First-principles data

| Formula | Space group | Method | Result |
|---|---|---|---|
| HgGa4As4Se | R3m | HSE | volume 24.0 Å³/atom |
| Bi2Al4O9 | Pbam | r²SCAN | electronic permittivity by r2SCAN 3.95 |
| scandium aluminum oxide Sc3AlO | Pm-3m | anisotropic Eliashberg theory in PBEsol | superconducting temperature by anisotropic Eliashberg theory 0.2 K |
| barium copper tin sulfide BaCu2SnS4 | P3121 | r²SCAN | shear modulus 28 GPa; Young's modulus 72 GPa |